First-principles data

Formula, Symmetry, Theory, Mean Bader basin volume (Ba) [Å³], Mean Bader basin volume (Bi) [Å³], Mean Bader basin volume (Nb) [Å³], Mean Bader basin volume (O) [Å³]
Nb2Bi2BaO9, Cmc21, r2SCAN, 20.3, 20.2, 9.1, 13.6